* 3C-silicon carbide [F4̄3m], C-C pair (CSi–CSi), most favourable atomic arrangement for each defect charge: HSE06 (remark: the pair may not be bound; a charge isn't stable at this strain; not checked against measurements) CTL (+1/0) referenced to the valence band edge, cell volume changed hydrostatically by -1.5% 0.126 eV, charge transition level ε(+1/0) relative to the VBM at -2% biaxial strain in the (001) plane, most favorable defect orientation -0.001 eV
* monoclinic hafnium oxide, F-S pair (Fᵢ–S(O)), most favourable atomic arrangement for each defect charge: HSE06 (remark: not checked against measurements) CTL (+1/-1) referenced to the valence band edge, cell volume changed hydrostatically by -1.5% 2.713 eV, CTL (+1/-1) referenced to the valence band edge, cell volume changed hydrostatically by +1.5% 2.832 eV, CTL (+1/-1) referenced to the valence band edge, -2% in-plane biaxial strain on (001) 2.968 eV, CTL (+1/-1) referenced to the valence band edge at -1% strain, uniaxial loading along [100] 2.760 eV, CTL (+1/-1) referenced to the valence band edge at +1% strain, uniaxial loading along [100] 2.776 eV
* baddeleyite (zirconia), Y-N pair (YZr–NO), most favourable atomic arrangement for each defect charge: HSE06 (remark: the supercell may bias an open shell's anisotropy; its two charges lie on unlike sites or axes; not checked against measurements) CTL (+4/+3) referenced to the valence band edge, cell volume changed hydrostatically by -1.5% 0.849 eV, CTL (+4/+3) referenced to the valence band edge, cell volume changed hydrostatically by +1.5% 1.048 eV, CTL (+4/+3) referenced to the valence band edge, -2% in-plane biaxial strain on (001) 0.885 eV, CTL (+4/+3) referenced to the valence band edge, +2% in-plane biaxial strain on (001) 1.128 eV, CTL (+4/+3) referenced to the valence band edge at -1% strain, uniaxial loading along [100] 0.929 eV, CTL (+4/+3) referenced to the valence band edge at +1% strain, uniaxial loading along [100] 0.949 eV